Calculated properties

Q: What does r²SCAN give for monoclinic MgAl2Si6 (No. 6)?
A: The net moment is 0.00 μB/atom.